Computed values

amorphous SiO2 with 4.1 OH/nm², gain peak (mostly the antisymmetric Si-O stretch of O bonded to two Si) in the infrared difference spectrum (after less before, reacting groups only, field normal to the surface, 20 cm-1 line width) of the step O-H* + O-SiMe2(NMe2)* → (O)2SiMe2* + HNMe2 (earlier: SiMe2(NMe2)2 binds at O-H and loses NMe2 as HNMe2), cell area 1.5 nm² | r2SCAN+rVV10 (remark: such values missed their lab check in r2SCAN+rVV10; one small patch, and a learned potential made the glass; the product may have lower forms) | harmonic frequency: 1046 cm-1
otherwise clean Si(001)-2×1, band of the Si-H stretch of SiH bonded to Ge and two Si (one mode per cell) at the reacting site before the step H* + H* → H2(g) (at the two atoms of one dimer (Si-H and Ge-H)), 2.4 nm² cell | r2SCAN+rVV10 | harmonic frequency: 2171 cm-1 | anharmonic vibrational frequency in the Morse approximation: 2091 cm-1 | harmonic wavenumber after deuteration (H → D): 1562 cm-1
ZnO, silicon at the zinc position, charge +2, C3v symmetry, local vibrational mode: the highest of 3, 2-fold degenerate | r2SCAN (remark: its lab check passed, but had no case like this) | harmonic vibrational frequency: 832 cm-1 | ω_harm (defect ²⁸Si → ³⁰Si): 820 cm-1
β-Si3N4(0001) with 6.0 NH2/nm² and 6.0 NH/nm², band of the N-H stretch of hydrogen-bonded NH2 bonded to two Si (the lower in wavenumber of 2 such; one mode per cell) at the reacting site after the step N-H* + MoCl5 → N-MoCl4* + HCl, cell area 1.5 nm² | rev-vdW-DF2 (remark: such values missed their lab check in r2SCAN+rVV10; the product may have lower forms) | harmonic frequency: 2761 cm-1
monoclinic HfO2 [P21/c], vacancy of O next to interstitial H, charge +1, at a 3-fold site of O, C1 symmetry, local vibrational mode: the 2nd highest of 2 | r2SCAN (remark: the H fills the vacancy) | harmonic vibrational frequency: 1112 cm-1
hydroxylated α-Al2O3(0001) surface with 15.3 bridging OH groups per nm², band of the symmetric C-H stretch of CH3 bonded to O (3 modes per cell) at the reacting site after the step O-H* + Hf(OMe)4 → O-Hf(OMe)3* + MeOH, cell area 1.4 nm² | rev-vdW-DF2 (remark: such values missed their lab check in r2SCAN+rVV10; the product may have lower forms) | ω_harm (intensity-weighted mean): 2859 cm-1
m-ZrO2, carbon at the oxygen position next to tantalum at the zirconium position, charge -1, at a 4-fold site of O, C1 symmetry, local vibrational mode: the only one, mainly a stretch of Ta-C | RPBE at r2SCAN's lattice (remark: its lab check passed, but had no case like this) | harmonic vibrational frequency: 873 cm-1
4H-SiC [No. 186], oxygen at the carbon position next to the hydrogen interstitial, 4H polytype, charge +1, C1 symmetry, local vibrational mode: the highest of 4, mainly a stretch of Si-H | HSE06 at r2SCAN's lattice (remark: the structure may be metastable in r2SCAN; rough, as the stretch pulls hard on its neighbours) | harmonic vibrational frequency: 2275 cm-1